compound; case; functional; remark; Bader atomic charge Q(Xe) [e]; displacement of the most displaced atom of the amorphous host [Å]; strain energy of the glass network [eV]; ΔE_strain remaining in the host after gas removal [eV]
non-crystalline SiBCN with 8 atom % H (represented by Si28B24N54C8H10); one Xe atom, at one cell's bottleneck, in a ring of 4 Si, 4 B, 2 C and 6 N atoms, centred 1.2 Å from the nearest atom of the undisturbed glass, closest contact Xe to H 2.65 Å, at the transition state; r²SCAN+rVV10; "the glass is a bond-switching model; bonds of the glass change"; 0.06; 2.92; 2.17; 0.88